{"compound": "Cu6SiGe", "space_group": "Pmm2", "system": "-3% uniaxial strain along [100]", "method": "BEEF-vdW", "density of states within about 0.2 eV of the Fermi level [states/eV per atom]": 0.272}
{"compound": "C20H14N2O8", "space_group": "P-1", "system": "at 2 GPa", "method": "SevenNet-l3i5+D3(BJ) (machine-learned potential)", "remark": "doubtful: it relaxed to a cell whose proportions differ from the given one's by over 8%; without LO-TO splitting", "highest zone-center phonon frequency [cm-1]": 3212}